DFT results

Calculations on SnP₂Se₆ in No. 146 (carriers: holes) with HSE06 yield a smallest principal hole effective mass in HSE06 without spin-orbit coupling of 0.60 m_e, an assured hole density-of-states effective mass (HSE06, without SOC) of 3.74 m_e, a p-type Fermi surface complexity factor calculated with HSE06 neglecting spin–orbit interaction of 8.5, an assured Nv*K* for holes (HSE06, no SOC) of 8.5 and a minimum vertical VB1–VB2 splitting near the valence band edge (HSE06, no SOC) of 0.15 eV.